Relaxed structures from a DFT study of Si on Mg's site in Mg3CdTe4 (P-43m)

They can include metastable forms and reference structures, such as a clean host or a free molecule. Learned potentials proposed many of the starting structures, and made any amorphous part.

A periodic cell (Cd12Mg35SiTe48), relaxed in r2SCAN+rVV10:
96
Lattice="6.4584 12.9167 6.4584 6.4584 6.4584 -12.9167 -6.4584 12.9167 -6.4584" pbc="T T T"
Te 1.631 17.741 -14.555
Mg 3.226 16.144 -12.921
Cd 0.001 19.357 -12.901
Mg 3.236 22.602 -12.91
Te 4.812 11.301 -11.315
Te 1.638 14.548 -11.287
Te -1.638 17.724 -11.272
Te 4.821 17.737 -11.286
Te 1.634 21.008 -11.283
Te 4.827 24.197 -11.278
Si 6.463 9.66 -9.681
Mg 3.225 12.914 -9.693
Mg 0.007 16.137 -9.693
Mg 6.456 16.142 -9.694
Mg 3.227 19.37 -9.69
Mg 6.455 22.597 -9.691
Mg 3.23 25.832 -9.688
Mg 6.458 29.058 -9.69
Te 1.636 11.276 -8.102
Te 8.12 11.329 -8.064
Te -1.628 14.544 -8.111
Te 4.818 14.55 -8.102
Te 1.632 17.738 -8.097
Te 8.087 17.734 -8.095
Te 4.819 21.006 -8.098
Te 1.633 24.196 -8.098
Te 8.088 24.193 -8.104
Te 4.823 27.468 -8.095
Te 4.768 8.046 -8.047
Cd 0.003 12.916 -6.468
Mg -3.21 16.147 -6.485
Mg 3.225 16.142 -6.464
Mg 9.684 16.142 -6.46
Cd -0.001 19.373 -6.464
Cd 6.454 19.372 -6.461
Mg 3.228 22.601 -6.462
Mg 9.677 22.593 -6.473
Cd 6.461 25.832 -6.463
Mg 3.207 9.691 -6.441
Cd 6.445 12.938 -6.441
Te -4.784 14.51 -4.883
Te 1.624 8.088 -4.816
Te -1.622 11.271 -4.838
Te 4.82 11.28 -4.823
Te 1.634 14.549 -4.827
Te 8.094 14.561 -4.811
Te -1.638 17.737 -4.829
Te 4.818 17.735 -4.83
Te 11.281 17.735 -4.826
Te 1.637 21.003 -4.83
Te 8.093 21.005 -4.825
Te 4.826 24.195 -4.831
Mg 3.23 6.455 -3.235
Mg -0.003 9.686 -3.23
Mg 6.457 9.685 -3.232
Mg -3.219 12.898 -3.24
Mg 3.224 12.914 -3.23
Mg -0.003 16.144 -3.235
Mg 6.447 16.145 -3.227
Mg -3.215 19.386 -3.237
Mg 3.227 19.37 -3.232
Mg 9.667 19.352 -3.233
Mg 0.002 22.598 -3.243
Mg 6.457 22.6 -3.234
Mg 3.231 25.826 -3.237
Te 1.641 24.181 -1.653
Te 1.635 4.818 -1.646
Te -1.645 8.097 -1.644
Te 4.82 8.091 -1.641
Te 1.631 11.279 -1.637
Te 4.817 14.546 -1.637
Te -1.645 14.552 -1.646
Te 1.63 17.737 -1.638
Te 8.079 17.727 -1.63
Te -1.63 21.02 -1.64
Te 4.822 21.007 -1.642
Cd 0.012 6.471 -0.024
Mg 3.227 9.684 -0.006
Cd -0.006 12.918 -0.006
Cd 6.458 12.915 -0.004
Mg 3.225 16.143 -0.004
Mg 9.686 16.142 -0.001
Cd -0.002 19.376 -0.003
Cd 6.454 19.374 -0.002
Mg 3.231 22.598 -0.005
Te 1.636 8.091 1.633
Te 4.824 11.276 1.627
Te 1.633 14.549 1.632
Te 8.095 14.546 1.632
Te 4.819 17.735 1.629
Te 1.637 21.008 1.633
Mg 3.222 12.905 3.22
Mg 6.456 16.14 3.219
Mg 3.228 19.37 3.225
Te 4.816 14.546 4.808
Cd 6.448 12.892 6.428

A periodic cell (Cd12Mg35SiTe48, charge -2), relaxed in r2SCAN+rVV10:
96
Lattice="6.4584 12.9167 6.4584 6.4584 6.4584 -12.9167 -6.4584 12.9167 -6.4584" pbc="T T T"
Mg 3.241 12.916 -16.11
Mg 0.002 16.154 -16.11
Te 1.737 17.61 -14.551
Cd 1.046 20.3 -13.845
Cd 6.426 12.825 -12.86
Cd 0.042 12.95 -12.9
Mg 3.275 16.082 -12.87
Mg 3.204 22.581 -12.89
Cd 6.474 25.826 -12.889
Mg 3.325 9.767 -12.83
Mg -3.117 16.27 -12.798
Te -1.43 17.858 -11.374
Te 4.881 17.716 -11.265
Te 8.104 21.005 -11.258
Te 4.856 24.196 -11.255
Te 8.106 27.468 -11.262
Te 4.985 11.163 -11.179
Te 1.679 14.52 -11.222
Te 1.717 21 -11.142
Mg 3.334 12.806 -9.764
Mg -0.032 16.185 -9.755
Mg 0.019 9.681 -9.675
Mg -3.206 12.932 -9.675
Mg 6.499 16.099 -9.676
Mg 9.703 19.375 -9.661
Mg 0.016 22.591 -9.686
Mg 6.484 22.616 -9.656
Mg 3.267 25.84 -9.656
Mg 3.284 19.327 -9.646
Si 6.78 9.147 -9.137
Te 1.665 11.279 -8.108
Te 4.834 14.522 -8.102
Te -1.59 14.551 -8.106
Te 1.662 17.696 -8.082
Te 8.112 17.72 -8.075
Te 4.855 21.003 -8.068
Te 11.278 21.017 -8.077
Te 1.642 24.208 -8.075
Te 8.119 24.19 -8.058
Te 8.223 11.39 -8.026
Te 4.821 27.487 -8.048
Te 4.556 7.765 -7.798
Cd -6.451 12.915 -6.452
Cd 0.025 12.901 -6.491
Cd 6.487 12.917 -6.452
Mg -3.21 16.135 -6.489
Mg 3.253 16.106 -6.464
Cd 0.023 19.36 -6.491
Mg 3.251 22.611 -6.452
Cd 0.031 6.455 -6.427
Mg 3.182 9.636 -6.45
Mg -3.212 9.677 -6.444
Mg 9.716 16.134 -6.433
Cd 6.487 19.373 -6.438
Te -4.72 14.474 -4.897
Te -1.57 11.247 -4.845
Te 4.839 11.255 -4.846
Te 1.658 14.526 -4.818
Te 8.111 14.558 -4.786
Te -1.604 17.727 -4.833
Te 4.84 17.715 -4.821
Te 11.283 17.746 -4.804
Te 1.656 20.996 -4.831
Te 8.103 21.026 -4.838
Te 4.844 24.205 -4.818
Te 1.627 8.059 -4.744
Mg 3.344 6.357 -3.306
Mg 0.028 3.232 -3.19
Mg -0.002 9.656 -3.199
Mg -3.216 12.851 -3.246
Mg 3.246 12.869 -3.243
Mg 0.015 16.121 -3.23
Mg 6.446 16.114 -3.193
Mg -3.177 19.401 -3.241
Mg 3.246 19.358 -3.228
Mg 9.612 19.352 -3.205
Mg 0.039 22.612 -3.233
Te 1.675 4.841 -1.643
Te -1.603 8.06 -1.606
Te 4.829 8.086 -1.637
Te 1.649 11.268 -1.624
Te -1.619 14.537 -1.639
Te 4.801 14.513 -1.619
Te 1.646 17.728 -1.631
Te 8.051 17.671 -1.592
Te -1.582 21.032 -1.628
Te 4.835 20.99 -1.628
Te 1.662 24.19 -1.637
Mg 3.257 9.682 0.004
Cd 0.011 12.925 -0.007
Cd 6.504 12.95 0.032
Mg 3.239 16.139 0.019
Te 1.667 8.085 1.617
Te 4.847 11.294 1.643
Te 8.131 14.585 1.652
Te 4.826 17.729 1.658

A periodic cell (Cd12Mg35SiTe48, charge -1, atomic moments summing to 0.4 μB), relaxed in r2SCAN+rVV10:
96
Lattice="6.4584 12.9167 6.4584 6.4584 6.4584 -12.9167 -6.4584 12.9167 -6.4584" pbc="T T T"
Mg -0.007 16.161 -16.147
Mg 3.21 19.292 -16.099
Te 4.712 27.416 -14.651
Te 4.774 14.604 -14.599
Te 4.786 21.01 -14.562
Te 1.56 17.753 -14.491
Cd -0.177 19.534 -13.041
Cd 6.364 25.868 -12.969
Mg 3.24 9.67 -12.882
Cd 0.024 12.922 -12.911
Cd 6.389 12.953 -12.95
Mg -3.223 16.148 -12.907
Mg 3.186 16.151 -12.909
Cd 6.399 19.399 -12.902
Mg 3.214 22.55 -12.852
Te 4.78 11.332 -11.297
Te 8.05 14.571 -11.312
Te 4.793 17.738 -11.269
Te -1.625 17.772 -11.316
Te 1.58 20.965 -11.272
Te 8.068 21.01 -11.272
Te 4.824 24.189 -11.27
Te 8.042 27.453 -11.302
Te 1.637 14.548 -11.25
Si 7.35 10.472 -10.471
Mg 9.528 12.751 -9.8
Mg 0 9.703 -9.683
Mg -3.237 12.921 -9.654
Mg -0.03 16.149 -9.701
Mg 6.447 16.149 -9.684
Mg 3.198 19.369 -9.677
Mg 9.657 19.359 -9.687
Mg 6.457 22.616 -9.662
Mg 3.234 25.822 -9.677
Mg 9.658 25.838 -9.701
Mg 3.297 6.541 -9.581
Mg 3.223 12.906 -9.639
Te 4.94 8.314 -8.297
Te 1.598 11.298 -8.055
Te -1.711 14.639 -8.076
Te 4.829 14.55 -8.068
Te 1.63 17.718 -8.089
Te 8.068 17.739 -8.072
Te 4.806 21.01 -8.09
Te 11.258 21.005 -8.103
Te 1.613 24.196 -8.097
Te 8.107 24.186 -8.081
Te 4.83 27.462 -8.085
Te 8.098 11.301 -7.922
Mg 3.262 9.607 -6.558
Cd -0.081 12.971 -6.478
Mg 9.672 16.101 -6.471
Cd 12.828 19.31 -6.464
Cd 0.014 19.395 -6.482
Mg 3.225 22.623 -6.452
Cd 0.003 6.466 -6.434
Cd 6.396 12.911 -6.366
Mg 3.223 16.142 -6.44
Cd 6.447 19.392 -6.429
Mg -3.346 16.213 -6.337
Te -4.793 14.373 -4.866
Te 1.653 8.099 -4.827
Te 4.753 11.236 -4.81
Te -1.642 11.266 -4.835
Te 1.617 14.538 -4.824
Te 8.08 14.551 -4.783
Te -1.566 17.735 -4.836
Te 4.813 17.742 -4.802
Te 11.209 17.719 -4.794
Te 1.639 21.016 -4.822
Te 8.096 21.001 -4.791
Te 4.819 24.215 -4.819
Mg 0.006 9.694 -3.253
Mg 3.221 6.431 -3.24
Mg 6.441 9.681 -3.238
Mg 3.198 12.899 -3.224
Mg 0.009 16.135 -3.215
Mg 6.462 16.169 -3.196
Mg 3.214 19.375 -3.208
Mg -0.041 22.572 -3.233
Te 1.592 4.843 -1.642
Te 4.798 8.093 -1.638
Te 1.59 11.301 -1.616
Te 4.796 14.556 -1.641
Te 1.611 17.748 -1.612
Te 8.105 17.761 -1.616
Te 4.822 21.012 -1.628
Te 1.601 24.174 -1.647
Mg 3.204 9.699 -0.009
Cd 6.444 12.931 -0.006
Mg 3.208 16.145 0.009
Mg 3.201 22.594 0.001
Te 4.808 11.287 1.625
Te 8.091 14.546 1.635
Te 4.808 17.737 1.638
Mg 6.452 16.14 3.227

A periodic cell (Cd12Mg35SiTe48, charge +1, atomic moments summing to 0.6 μB), relaxed in r2SCAN+rVV10:
96
Lattice="6.4584 12.9167 6.4584 6.4584 6.4584 -12.9167 -6.4584 12.9167 -6.4584" pbc="T T T"
Te 1.572 21.046 -17.697
Mg 3.236 19.365 -16.105
Te 4.823 14.543 -14.542
Te 1.633 17.724 -14.548
Te 4.8 27.448 -14.548
Cd -0.006 12.914 -12.908
Mg 3.236 16.141 -12.899
Cd 0.052 19.351 -12.881
Mg 3.233 22.567 -12.907
Te 1.648 14.534 -11.269
Te 8.094 14.567 -11.266
Te -1.633 17.746 -11.288
Te 4.819 17.75 -11.278
Te 1.632 21.018 -11.261
Te 8.094 21.02 -11.276
Te 4.81 24.192 -11.295
Te 4.894 11.249 -11.238
Si 6.456 9.684 -9.682
Mg -0.001 16.14 -9.679
Mg 6.46 16.174 -9.681
Mg 3.232 19.374 -9.668
Mg -0.001 22.606 -9.655
Mg 6.458 22.608 -9.682
Mg 3.229 25.82 -9.679
Mg 6.458 29.039 -9.684
Mg 3.225 12.923 -9.644
Te 4.889 8.133 -8.12
Te 8.018 11.242 -8.129
Te 1.625 11.282 -8.091
Te -1.656 14.553 -8.078
Te 4.822 14.57 -8.096
Te 1.626 17.739 -8.087
Te 8.098 17.752 -8.083
Te 4.821 21.021 -8.087
Te 1.635 24.2 -8.079
Te 8.106 24.198 -8.072
Te 4.821 27.462 -8.09
Cd -0.003 6.463 -6.463
Mg -3.232 9.684 -6.45
Mg 9.681 16.144 -6.461
Mg -3.222 16.179 -6.458
Cd 0.004 19.384 -6.45
Cd 6.452 19.382 -6.457
Cd 12.865 19.355 -6.48
Mg 9.681 22.573 -6.457
Mg 3.23 29.059 -6.459
Mg 3.222 9.726 -6.446
Cd -0.001 12.928 -6.448
Cd 6.406 12.949 -6.427
Mg 3.228 16.162 -6.446
Mg 3.223 22.601 -6.446
Te 1.648 8.098 -4.836
Te -1.648 11.296 -4.818
Te 4.827 11.276 -4.808
Te 8.099 14.539 -4.826
Te 1.644 14.55 -4.822
Te -1.63 17.735 -4.814
Te 4.833 17.746 -4.817
Te 11.282 17.729 -4.814
Te 1.629 21.012 -4.806
Te 8.09 21.018 -4.811
Te 4.818 24.2 -4.817
Mg 9.684 19.372 -3.259
Mg 3.234 6.464 -3.228
Mg 0.002 9.69 -3.23
Mg 3.23 12.922 -3.215
Mg 0.017 16.145 -3.226
Mg 6.47 16.153 -3.228
Mg 3.228 19.372 -3.226
Mg -0.013 22.6 -3.216
Mg 6.441 22.605 -3.224
Mg 3.221 25.831 -3.227
Te 1.634 4.817 -1.641
Te 4.814 8.092 -1.623
Te 1.632 11.28 -1.633
Te -1.633 14.557 -1.638
Te 4.833 14.559 -1.638
Te 1.637 17.739 -1.632
Te 8.114 17.758 -1.635
Te 4.815 21.014 -1.632
Te 1.628 24.206 -1.615
Cd 0.054 6.491 -0.021
Mg 3.234 9.701 0.006
Cd 0.008 12.92 0.009
Cd 6.455 12.921 0.004
Mg 3.232 16.144 -0.002
Cd 0.005 19.372 0.001
Te 4.827 11.285 1.644
Te 8.098 14.553 1.636
Te 4.825 17.744 1.628
Te 1.64 21.003 1.642
Mg 3.232 6.458 3.198
Mg 3.224 12.917 3.224
Mg 6.458 16.147 3.209
Mg 3.232 19.364 3.23
Te 4.822 14.564 4.815

A periodic cell (Cd12Mg35SiTe48), relaxed in r2SCAN+rVV10:
96
Lattice="6.4584 12.9167 6.4584 6.4584 6.4584 -12.9167 -6.4584 12.9167 -6.4584" pbc="T T T"
Te 1.533 21.067 -17.665
Mg 3.186 19.386 -16.083
Te 4.757 14.604 -14.594
Te 4.792 27.476 -14.557
Te 1.575 17.758 -14.519
Cd 6.38 12.989 -12.977
Cd -0.156 19.466 -12.994
Mg 3.252 9.646 -12.881
Cd -0.014 12.919 -12.9
Mg 3.18 16.169 -12.905
Cd 6.444 19.38 -12.91
Mg 3.188 22.552 -12.924
Cd 6.426 25.831 -12.926
Te 1.658 14.514 -11.254
Te 8.056 14.559 -11.286
Te -1.64 17.739 -11.279
Te 4.799 17.752 -11.281
Te 1.589 20.985 -11.294
Te 8.076 21.022 -11.274
Te 4.786 24.182 -11.304
Te 8.059 27.459 -11.283
Te 4.936 11.219 -11.206
Si 7.542 10.751 -10.74
Mg 0.002 9.692 -9.674
Mg -3.24 12.923 -9.666
Mg 9.662 12.911 -9.69
Mg -0.008 16.141 -9.69
Mg 6.45 16.177 -9.691
Mg 3.203 19.393 -9.69
Mg 9.661 19.371 -9.689
Mg 6.444 22.617 -9.674
Mg 3.214 25.818 -9.681
Mg 9.653 25.82 -9.695
Mg 6.441 29.065 -9.677
Mg 3.288 6.529 -9.567
Mg 3.253 12.892 -9.629
Te 4.94 8.25 -8.24
Te 7.986 11.225 -8.139
Te 1.639 11.267 -8.065
Te -1.658 14.576 -8.081
Te 4.812 14.587 -8.093
Te 1.619 17.747 -8.092
Te 8.077 17.752 -8.076
Te 4.807 21.02 -8.087
Te 1.615 24.192 -8.086
Te 4.805 27.46 -8.086
Te 8.106 24.186 -8.048
Cd 0 6.46 -6.454
Mg 3.287 9.58 -6.524
Cd -0.008 12.924 -6.471
Cd 0.001 19.4 -6.462
Mg 3.214 3.232 -6.443
Cd 6.369 12.923 -6.439
Mg -3.258 16.171 -6.43
Mg 3.213 16.169 -6.444
Mg 9.672 16.153 -6.444
Cd 6.458 19.407 -6.436
Cd 12.828 19.375 -6.442
Mg 3.219 22.613 -6.445
Te 1.624 8.102 -4.819
Te 4.79 11.247 -4.826
Te -1.687 11.332 -4.822
Te 1.636 14.547 -4.824
Te 8.077 14.52 -4.84
Te -1.617 17.75 -4.813
Te 11.239 17.745 -4.785
Te 4.822 17.75 -4.814
Te 1.625 21.025 -4.802
Te 8.107 21.004 -4.786
Te 4.811 24.201 -4.803
Mg -0.021 9.718 -3.26
Mg 3.21 6.448 -3.236
Mg 6.448 9.678 -3.232
Mg 3.223 12.901 -3.233
Mg 0.012 16.145 -3.232
Mg 6.46 16.145 -3.229
Mg 3.222 19.379 -3.219
Mg -0.015 22.621 -3.211
Te 1.593 4.836 -1.63
Te 4.798 8.093 -1.635
Te 1.613 11.284 -1.632
Te 4.813 14.549 -1.643
Te -1.637 14.563 -1.64
Te 1.625 17.742 -1.628
Te 8.088 17.738 -1.631
Te 4.81 21.02 -1.625
Te 1.607 24.23 -1.592
Mg 3.209 9.689 0.002
Cd 6.443 12.917 0.002
Mg 3.221 16.14 -0.002
Mg 3.208 22.604 0.014
Te 4.805 11.283 1.638
Te 8.082 14.542 1.643
Te 4.806 17.743 1.631
Mg 6.449 16.153 3.213
Te 4.807 14.56 4.805

A periodic cell (Cd12Mg35SiTe48, charge -1, atomic moments summing to 0.4 μB), relaxed in r2SCAN+rVV10:
96
Lattice="6.4584 12.9167 6.4584 6.4584 6.4584 -12.9167 -6.4584 12.9167 -6.4584" pbc="T T T"
Cd 0.113 19.502 -19.245
Te 1.475 21.21 -17.547
Mg 3.126 19.477 -16.227
Mg 0.013 16.163 -16.133
Te 1.688 17.721 -14.551
Te 4.811 20.997 -14.557
Cd 0.045 12.933 -12.876
Mg -3.21 16.146 -12.907
Mg 3.239 16.108 -12.909
Cd 0.054 19.302 -12.889
Mg 3.229 22.589 -12.914
Cd 6.456 25.839 -12.912
Te 4.806 11.309 -11.439
Te -1.611 17.707 -11.253
Te 4.829 17.732 -11.284
Te 1.647 20.993 -11.259
Te 4.825 24.191 -11.277
Te 1.692 14.519 -11.217
Mg -3.227 12.915 -9.657
Mg 0.013 16.099 -9.666
Mg 6.466 16.145 -9.688
Mg 3.234 19.349 -9.675
Mg 0.007 22.595 -9.675
Mg 6.458 22.596 -9.694
Mg 3.249 25.844 -9.676
Mg 3.328 12.789 -9.619
Si 5.553 10.492 -8.88
Te 4.827 7.936 -8.074
Te 1.557 11.283 -8.086
Te 8.137 11.307 -8.063
Te -1.67 14.577 -8.062
Te 4.839 14.575 -8.077
Te 1.627 17.733 -8.076
Te 8.104 17.737 -8.091
Te 4.822 21.004 -8.089
Te 1.646 24.201 -8.088
Te 8.081 24.198 -8.112
Te 4.853 27.466 -8.072
Mg 3.355 9.76 -6.598
Mg -3.228 9.715 -6.453
Cd 6.46 19.363 -6.456
Mg 9.674 22.568 -6.507
Cd 0.053 6.505 -6.438
Cd -0.045 12.924 -6.445
Cd 6.482 12.917 -6.448
Mg -3.33 16.071 -6.363
Mg 3.229 16.142 -6.449
Mg 9.71 16.148 -6.447
Cd -0.02 19.358 -6.442
Mg 3.227 22.6 -6.448
Te 1.704 8.165 -4.866
Te -1.67 11.312 -4.795
Te 4.843 11.293 -4.789
Te 1.631 14.547 -4.815
Te 8.118 14.58 -4.79
Te -1.646 17.728 -4.829
Te 4.82 17.74 -4.81
Te 11.312 17.736 -4.847
Te 1.627 21.008 -4.812
Te 8.092 21.005 -4.818
Te 4.816 24.205 -4.826
Mg 3.233 6.474 -3.264
Mg 0.022 9.706 -3.282
Mg 9.685 19.325 -3.254
Mg 0.009 3.238 -3.207
Mg -3.21 6.458 -3.227
Mg 3.229 12.913 -3.218
Mg -0.022 16.142 -3.225
Mg 6.465 16.146 -3.215
Mg -3.225 19.367 -3.23
Mg 3.22 19.372 -3.215
Mg 0.015 22.628 -3.204
Mg 6.432 22.591 -3.233
Te 1.681 4.827 -1.658
Te -1.604 8.116 -1.678
Te 4.825 8.086 -1.632
Te 1.635 11.278 -1.631
Te 4.821 14.554 -1.626
Te 1.628 17.728 -1.626
Te 8.092 17.729 -1.619
Te -1.628 21.014 -1.645
Te 4.81 21.002 -1.622
Te 1.619 24.23 -1.6
Cd 0.046 6.479 -0.065
Mg 3.234 9.686 -0.003
Cd -0.013 12.919 -0.017
Cd 6.467 12.921 0.007
Mg 3.244 16.159 0.018
Te 1.643 8.095 1.634
Te 4.832 11.276 1.63
Te 1.641 14.544 1.633
Te 8.103 14.554 1.645
Te 4.859 17.761 1.632
Te 1.646 21.011 1.64
Mg 3.248 12.916 3.233
Te 4.846 14.522 4.817

A periodic cell (Cd6Mg17SiTe24, charge -1, atomic moments summing to 0.4 μB), relaxed in r2SCAN+rVV10 with forces of up to 0.12 eV/Å left:
48
Lattice="6.4584 -6.4584 6.4584 6.4584 -6.4584 -6.4584 6.4584 12.9167 0" pbc="T T T"
Te 8.143 -4.847 -4.982
Te 11.292 4.824 -4.853
Te 11.267 -1.637 -4.838
Mg 9.711 0.099 -3.298
Mg 9.663 6.448 -3.262
Mg 9.652 -6.354 -3.204
Mg 12.957 3.263 -3.239
Si 7.301 -3.979 -2.455
Te 11.247 -11.238 -1.661
Te 14.552 -1.598 -1.663
Te 4.782 1.637 -1.727
Te 11.294 1.694 -1.653
Te 8.055 4.811 -1.677
Te 8.137 -8.101 -1.633
Te 11.365 -4.842 -1.618
Te 8.133 -1.441 -1.637
Te 11.19 8.041 -1.618
Mg 9.571 -3.298 -0.155
Cd 6.469 -6.438 -0.054
Mg 3.24 3.274 -0.098
Mg 3.227 -3.208 -0.017
Mg 16.14 -3.221 -0.044
Cd 12.865 -0.012 -0.017
Cd 6.36 0.05 -0.013
Mg 9.674 3.263 -0.012
Cd 6.445 6.447 -0.02
Mg 9.769 -9.602 0.087
Cd 12.799 -6.594 0.118
Te 8.096 -4.856 1.643
Te 14.526 -4.805 1.561
Te 11.211 -1.678 1.557
Te 4.803 -1.615 1.647
Te 14.543 1.627 1.587
Te 8.07 1.662 1.597
Te 11.288 4.822 1.629
Te 8.077 8.098 1.604
Te 11.447 -8.309 1.821
Mg 9.754 -6.578 3.104
Mg 6.478 -3.226 3.206
Mg 12.884 -3.226 3.158
Mg 9.661 -0.003 3.166
Mg 6.465 3.234 3.233
Mg 12.921 3.206 3.201
Mg 9.698 6.48 3.192
Te 8.068 -1.582 4.798
Te 11.266 1.614 4.789
Te 14.546 4.817 4.778
Cd 12.879 6.462 6.375

A periodic cell (Cd6Mg17SiTe24, charge +2), relaxed in HSE06:
48
Lattice="6.4584 -6.4584 6.4584 6.4584 -6.4584 -6.4584 6.4584 12.9167 0" pbc="T T T"
Te 11.329 -1.652 -4.808
Te 8.076 1.662 -4.78
Te 11.304 4.789 -4.781
Te 7.934 -4.707 -4.684
Mg 9.709 -0.005 -3.312
Mg 9.675 6.458 -3.311
Si 6.46 -3.231 -3.211
Mg 12.948 3.151 -3.226
Mg 9.683 -6.474 -3.134
Te 4.983 -4.705 -1.747
Te 7.941 -1.76 -1.749
Te 11.267 1.577 -1.651
Te 8.117 4.872 -1.656
Te 11.32 -4.874 -1.607
Te 14.573 -1.65 -1.642
Te 4.791 1.688 -1.603
Te 14.59 4.762 -1.602
Mg 9.689 3.225 -0.056
Cd 6.553 -6.509 0.016
Cd 13.047 -6.441 -0.005
Mg 9.707 -3.311 -0.004
Mg 3.211 -3.154 -0.004
Mg 16.149 -3.234 0.006
Cd 6.37 0.039 0.014
Cd 12.931 -0.025 -0.028
Cd 19.253 -0.028 -0.007
Mg 16.157 3.127 0.031
Mg 3.224 3.325 0.028
Cd 6.456 6.472 -0.03
Te 8.124 -4.858 1.648
Te 4.793 -1.604 1.646
Te 11.243 -1.634 1.575
Te 8.108 1.596 1.567
Te 11.269 4.856 1.567
Te 8.136 8.086 1.576
Te 14.51 1.645 1.652
Te 11.446 -8.214 1.776
Mg 6.458 -3.231 3.213
Mg 12.888 -3.158 3.23
Mg 9.703 0.01 3.204
Mg 6.512 3.183 3.224
Mg 12.863 3.267 3.221
Mg 9.677 6.444 3.206
Mg 9.693 -6.447 3.324
Te 8.058 -8.054 4.847
Te 4.824 -4.822 4.8
Te 8.098 -1.643 4.797
Te 11.268 1.641 4.818

A periodic cell (Cd6Mg17SiTe24, charge +1, net moment 1 μB), relaxed in HSE06:
48
Lattice="6.4584 -6.4584 6.4584 6.4584 -6.4584 -6.4584 6.4584 12.9167 0" pbc="T T T"
Te 8.027 -4.785 -4.775
Te 11.308 -1.647 -4.813
Te 8.083 1.648 -4.795
Te 11.293 4.808 -4.8
Mg 9.697 -0.011 -3.265
Mg 9.685 6.463 -3.262
Mg 9.688 -6.465 -3.186
Si 6.459 -3.231 -3.225
Mg 12.934 3.188 -3.232
Te 4.896 -4.776 -1.672
Te 8.025 -1.684 -1.677
Te 11.304 -4.846 -1.624
Te 14.573 -1.651 -1.639
Te 11.278 1.604 -1.644
Te 4.803 1.663 -1.62
Te 8.103 4.841 -1.646
Te 14.577 4.785 -1.625
Cd 6.516 -6.486 0.004
Cd 12.983 -6.453 -0.003
Mg 9.696 -3.269 -0.009
Mg 3.22 -3.195 -0.005
Mg 16.15 -3.237 0.011
Cd 6.41 0.018 0.007
Cd 12.934 -0.018 -0.02
Cd 19.319 -0.015 -0.006
Mg 9.689 3.223 -0.033
Mg 16.155 3.178 0.021
Mg 3.226 3.275 0.02
Cd 6.453 6.463 -0.018
Te 8.111 -4.837 1.64
Te 4.807 -1.626 1.641
Te 11.264 -1.636 1.598
Te 8.101 1.616 1.6
Te 14.533 1.638 1.646
Te 11.275 4.838 1.595
Te 8.116 8.085 1.605
Te 11.35 -8.134 1.688
Mg 6.461 -3.23 3.223
Mg 12.898 -3.194 3.228
Mg 9.696 0.001 3.21
Mg 6.489 3.208 3.226
Mg 12.887 3.243 3.222
Mg 9.685 6.449 3.216
Mg 9.69 -6.453 3.274
Te 4.825 -4.82 4.809
Te 8.102 -1.641 4.808
Te 11.269 1.635 4.818
Te 14.534 4.837 4.829

A periodic cell (Cd6Mg17SiTe24), relaxed in HSE06:
48
Lattice="6.4584 -6.4584 6.4584 6.4584 -6.4584 -6.4584 6.4584 12.9167 0" pbc="T T T"
Te 8.123 -4.865 -4.886
Te 11.287 -1.64 -4.83
Te 8.105 1.628 -4.838
Te 11.292 4.824 -4.834
Mg 9.71 -6.47 -3.251
Si 6.48 -3.261 -3.231
Mg 9.7 0.002 -3.238
Mg 12.91 3.227 -3.23
Mg 9.681 6.438 -3.235
Te 8.109 -8.102 -1.658
Te 4.843 1.622 -1.661
Te 11.287 -4.827 -1.648
Te 8.124 -1.609 -1.612
Te 14.567 -1.644 -1.64
Te 11.284 1.636 -1.634
Te 8.093 4.803 -1.635
Te 11.255 8.05 -1.607
Cd 6.484 -6.481 -0.003
Cd 12.938 -6.46 -0.025
Mg 9.705 -3.236 -0.002
Mg 16.165 -3.234 -0.007
Cd 6.458 0.009 0.011
Cd 12.924 -0.011 -0.019
Mg 3.26 3.222 -0.025
Mg 9.691 3.224 0.002
Mg 16.148 3.209 -0.024
Cd 6.465 6.453 -0.007
Mg 9.681 9.673 0.012
Te 11.295 -8.105 1.593
Te 8.114 -4.837 1.627
Te 4.841 -1.659 1.629
Te 11.297 -1.64 1.628
Te 8.095 1.64 1.643
Te 14.564 1.62 1.62
Te 11.294 4.813 1.63
Te 8.087 8.086 1.645
Mg 9.709 -6.479 3.212
Mg 6.478 -3.25 3.223
Mg 12.933 -3.236 3.211
Mg 9.691 -0.01 3.214
Mg 6.462 3.235 3.23
Mg 12.918 3.2 3.208
Mg 9.697 6.449 3.217
Te 8.111 -1.648 4.809
Te 11.286 1.62 4.814
Te 14.576 4.783 4.787
Te 11.296 8.077 4.809
Cd 12.934 6.413 6.41

A periodic cell (Cd6Mg17SiTe24, charge -1, net moment 1 μB), relaxed in HSE06:
48
Lattice="6.4584 -6.4584 6.4584 6.4584 -6.4584 -6.4584 6.4584 12.9167 0" pbc="T T T"
Te 8.038 -5.017 -4.884
Te 11.331 -1.595 -4.827
Te 11.284 4.774 -4.794
Si 7.376 -2.449 -3.969
Mg 9.512 -0.132 -3.307
Mg 9.626 -6.518 -3.202
Mg 12.915 -3.179 -3.204
Mg 6.426 3.244 -3.184
Mg 12.937 3.187 -3.199
Mg 9.803 6.511 -3.143
Te 5 -4.707 -1.781
Te 11.181 -4.749 -1.69
Te 11.222 1.568 -1.707
Te 8.156 11.18 -1.679
Te 14.568 -1.627 -1.603
Te 8.131 4.825 -1.647
Te 14.558 4.759 -1.556
Te 4.72 1.763 -1.547
Te 8.018 -1.504 -1.424
Cd 12.811 -6.381 -0.064
Mg 3.352 -3.351 -0.073
Cd 12.832 6.511 -0.082
Mg 9.747 -9.743 0.048
Mg 16.139 -3.253 0.034
Mg 9.621 -3.214 0.044
Cd 12.876 0.016 -0.025
Mg 9.707 3.196 -0.025
Cd 6.516 6.467 -0.016
Cd 6.309 0.14 0.116
Mg 3.034 3.346 0.187
Te 11.34 -8.074 1.645
Te 14.465 -4.801 1.619
Te 11.272 -1.628 1.646
Te 14.578 1.565 1.636
Te 11.298 4.799 1.614
Te 8.135 8.094 1.629
Te 8.098 -4.893 1.653
Te 4.789 -1.668 1.668
Te 8.093 1.686 1.683
Mg 6.481 -3.251 3.214
Mg 9.677 0.003 3.239
Mg 12.94 3.189 3.184
Mg 9.699 6.428 3.212
Mg 9.743 -6.449 3.289
Te 8.031 -1.583 4.817
Te 11.293 1.634 4.83
Te 11.307 8.048 4.814
Cd 12.901 6.29 6.367
